Calculations on NaZn2GaO4 (I-42m, #121) (+1% biaxial strain in the (110) plane) with PBEsol yield a ΔE vs. the undeformed cell of 1.174 meV/atom and an avg. in-plane stress (+ = tension) of 1.551 GPa.
With r2SCAN, we obtain for Mg3BN3 (P4/mmm, #123) (+2% biaxial strain in the (001) plane) a ΔE vs. the undeformed cell of 7.031 meV/atom and an avg. in-plane stress (+ = tension) of 5.330 GPa.
With SevenNet-0 (machine-learned potential), we obtain for LiCu3 (Pm-3m, #221) (+2.4% shear strain between [110] and [001]) a ΔE vs. the undeformed cell of 1.298 meV/atom and a shear stress component of 1.460 GPa.
With PBEsol, we obtain for CdSiF6 (R-3) (+1% biaxial strain in the (10-10) plane) a ΔE vs. the undeformed cell of 0.489 meV/atom and an avg. in-plane stress (+ = tension) of 0.613 GPa.
Calculations on Te2Se (R3m, #160) (-3% biaxial strain in the (0001) plane, other dimensions held) with MACE-MPA-0+D3(BJ) (machine-learned potential) yield a ΔE vs. the undeformed cell of 15.78 meV/atom and an avg. in-plane stress (+ = tension) of -3.069 GPa.
Calculations on Sb4Se4TeS (P2/m, #10) (-0.5% biaxial strain in the (001) plane) with r2SCAN+D3(BJ) yield a ΔE vs. the undeformed cell of 0.403 meV/atom and an avg. in-plane stress (+ = tension) of -0.469 GPa.
With r2SCAN, we obtain for AgCuGa2Te3S (Cm) (+3% biaxial strain in the (001) plane) a ΔE vs. the undeformed cell of 8.890 meV/atom and an avg. in-plane stress (+ = tension) of 1.732 GPa.
With MACE-MPA-0 (machine-learned potential), we obtain for zinc-blende BeS (F-43m, #216) (+2% biaxial strain in the (111) plane) a ΔE vs. the undeformed cell of 7.980 meV/atom and an avg. in-plane stress (+ = tension) of 4.208 GPa.